Computed values

CuPdO₂ [P2/m], start: r²SCAN+U; spin-polarised G0W0 from r²SCAN+U; energy of the lowest unoccupied d state above the CBM (G0W0 from r2SCAN+U): 0.00 eV